First-principles data

[r2SCAN with spin–orbit coupling] NiPt5 (Cmmm): orbital moment of Ni for a-axis magnetisation = 0.019 μ_B, m_orb(Ni) for M ∥ b = 0.040 μ_B
[r2SCAN meta-GGA] Ni2Ir (P-3m1): V_zz at the Ir nucleus = 7.79 ×10²¹ V/m², asymmetry parameter η of the Ir EFG tensor = 0.00